DFT results

optPBE-vdW predicts that a neutral La-on-Mg antisite in MgLaCuGa (F-43m) (32-atom cell) has a density of states within about 0.4 eV of the Fermi level of 0.502 states/eV per atom.